Simulation summary

| Crystal | System | Method | Remark | Result |
|---|---|---|---|---|
| complex of one oxygen vacancy and 2 hydrogen atoms near the a-HfO2/a-SiO2 interface | within non-crystalline HfO2, 1.2 Å from interface no. 1 | TASK | one site in one model; the passivant doesn't stay bonded at the defect; the same calculation in HSE06 missed its lab check | ε(+4/+2) − E_VBM, a-HfO2 2.31 eV |
| complex of one oxygen vacancy and 2 fluorine atoms near the a-HfO2/a-Al2O3 interface | within non-crystalline Al2O3, 0.1 Å from interface no. 1 | DFT-HSE06 | one site in one model; includes a wider rearrangement of the stack; involves a charge at which the stack's own anions bond to each other; its depth differs with its charge; this method missed its lab check | ε(+2/0) − E_VBM, a-HfO2 1.35 eV |
| N_O near the a-HfO2/a-InGaZn4O7 interface | mixed Hf/Zn coordination (2 Hf, 1 Zn), 0.2 Å inside a-InGaZn4O7 from interface 2 | DFT-HSE06 | one site in one model; the glass itself may hold the carrier; includes a wider rearrangement of the stack; not converged with the cell's size; this method missed its lab check | ε(+3/+1) − E_VBM, a-HfO2 2.47 eV; (+3/+1) charge transition level below the CBM of amorphous HfO2 3.09 eV |